Formula & Symmetry & Case & Theory & Remark & Calculated band gap [eV] \\
\hline
GeBi$_2$Sb$_2$Te$_7$ & P3m1 & under biaxial strain of +1.5% in the (0001) plane & HSE06@PBE & doubtful: the step to a band edge, which was taken from another method's bands, may not hold here & 0.4 \\